DFT results

| Formula | Space group | Functional | Remark | Result |
|---|---|---|---|---|
| Li2ScYSe4 | P2/m | r2SCAN meta-GGA | - | hole conductivity effective mass (directional harmonic mean) 0.623 m_0 |
| SnPb3S8 | R-3 | r2SCAN meta-GGA | - | hole conductivity effective mass (directional harmonic mean) 0.201 m_0 |
| Sb3AsO4F4 | P1 | HSE06+D3(BJ) | doubtful: it relaxed to a cell whose proportions differ from the given one's by over 8% | hole conductivity effective mass (directional harmonic mean) 1.433 m_0; Voigt–Reuss–Hill shear modulus 10.97 GPa; Young's modulus E in the Hill approximation 25.34 GPa; highest zone-center phonon frequency of the computed cell 780.6 cm^-1; Poisson's ratio (Voigt–Reuss–Hill average) 0.155 |
| LiHgSBr | P3m1 | v2-sregTM | doubtful | hole conductivity effective mass (directional harmonic mean) 0.200 m_0 |
| Fr2Na3Br2Cl3 | Cm | GGA-PBEsol | doubtful | hole conductivity effective mass (directional harmonic mean) 3.618 m_0 |
| Cs2K2ZnBi2 | R-3m | r2SCAN meta-GGA | - | hole conductivity effective mass (directional harmonic mean) 1.363 m_0 |
| K2LiBi | Cmcm | HISS | - | hole conductivity effective mass (directional harmonic mean) 1.302 m_0; Voigt–Reuss–Hill shear modulus 8.34 GPa; Young's modulus E in the Hill approximation 20.86 GPa; highest zone-center phonon frequency of the computed cell 430.5 cm^-1; Poisson's ratio (Voigt–Reuss–Hill average) 0.250; aggregate compressional wave velocity VP 2.777 km s⁻¹ |
| InB4N5 | Imm2 | GGA-PBEsol | - | hole conductivity effective mass (directional harmonic mean) 1.010 m_0; Voigt–Reuss–Hill shear modulus 216.5 GPa; Young's modulus E in the Hill approximation 524.9 GPa; Poisson's ratio (Voigt–Reuss–Hill average) 0.212; aggregate compressional wave velocity VP 10.69 km s⁻¹ |
| Be2Zn5S5Te2 | R3m | GGA-PBEsol | doubtful: the gap is so narrow that the bands may be inverted | hole conductivity effective mass (directional harmonic mean) 0.272 m_0 |
| MgB2SiO6 | R-3 | r2SCAN meta-GGA | doubtful | hole conductivity effective mass (directional harmonic mean) 1.403 m_0 |
| CsGaH2 | Cmcm | r2SCAN meta-GGA | - | hole conductivity effective mass (directional harmonic mean) 0.245 m_0 |
| Be2Zn2SeTe3 | Cm | GGA-PBEsol | - | hole conductivity effective mass (directional harmonic mean) 0.265 m_0; Voigt–Reuss–Hill shear modulus 32.73 GPa; Young's modulus E in the Hill approximation 82.74 GPa; Poisson's ratio (Voigt–Reuss–Hill average) 0.264; aggregate compressional wave velocity VP 4.341 km s⁻¹ |
| Mg2Zn2CdO5 | Cm | r2SCAN+D3(BJ)-ATM | - | hole conductivity effective mass (directional harmonic mean) 1.305 m_0 |
| Ca2CuO2I | R-3m | MGGAC | doubtful | hole conductivity effective mass (directional harmonic mean) 4.072 m_0 |
| Mg3HfZr2N6 | C2/m | GGA-PBEsol | - | hole conductivity effective mass (directional harmonic mean) 0.475 m_0; Voigt–Reuss–Hill shear modulus 133.5 GPa; Young's modulus E in the Hill approximation 324.1 GPa; highest zone-center phonon frequency of the computed cell 632.0 cm^-1; Poisson's ratio (Voigt–Reuss–Hill average) 0.214; aggregate compressional wave velocity VP 7.589 km s⁻¹ |
| In2Ga4AlP7 | Imm2 | r2SCAN meta-GGA | - | hole conductivity effective mass (directional harmonic mean) 0.289 m_0 |
| Cd3Zn3S5Se | P3m1 | r2SCAN meta-GGA | - | hole conductivity effective mass (directional harmonic mean) 0.422 m_0 |
| RbKAuAs | P21/m | r2SCAN+D3(BJ)-ATM | doubtful | hole conductivity effective mass (directional harmonic mean) 1.786 m_0 |
| Zn3TeN4 | I-42m | DFT-LDA | - | hole conductivity effective mass (directional harmonic mean) 0.212 m_0 |
| CsSrInBr6 | P312 | vdW-DF3-opt2 | doubtful | hole conductivity effective mass (directional harmonic mean) 5.418 m_0 |
| Cs2HgGeCl6 | Fm-3m | WC | - | hole conductivity effective mass (directional harmonic mean) 0.466 m_0 |
| LuCuO2 | P63/mmc | r2SCAN meta-GGA | doubtful | hole conductivity effective mass (directional harmonic mean) 4.607 m_0 |
| AuPbCl3 | Pm | GGA-PBEsol | doubtful | hole conductivity effective mass (directional harmonic mean) 2.749 m_0 |
| NaCP | Cc | PBEsol+D3(BJ) | - | hole conductivity effective mass (directional harmonic mean) 1.343 m_0 |
| K4SSe | C2/m | r2SCAN-L | doubtful | hole conductivity effective mass (directional harmonic mean) 1.175 m_0 |
| LuBiV2O8 | I-4m2 | MVS | - | hole conductivity effective mass (directional harmonic mean) 1.321 m_0 |
| KLi2Sb | R3m | r2SCAN meta-GGA | doubtful | hole conductivity effective mass (directional harmonic mean) 0.436 m_0 |
| SnHfS4 | R3m | r2SCAN+D3(BJ) | - | hole conductivity effective mass (directional harmonic mean) 0.619 m_0 |
| LaBiO2Te | I4mm | r2SCAN meta-GGA | - | hole conductivity effective mass (directional harmonic mean) 0.606 m_0 |
| Na2SrSnCl6 | R3 | TASK | - | hole conductivity effective mass (directional harmonic mean) 3.612 m_0 |
| ScIn2AlN4 | C2/m | DFT-LDA | - | hole conductivity effective mass (directional harmonic mean) 0.487 m_0 |
| CdMg4Se4Te | Imm2 | GGA-PBEsol | doubtful | hole conductivity effective mass (directional harmonic mean) 0.601 m_0 |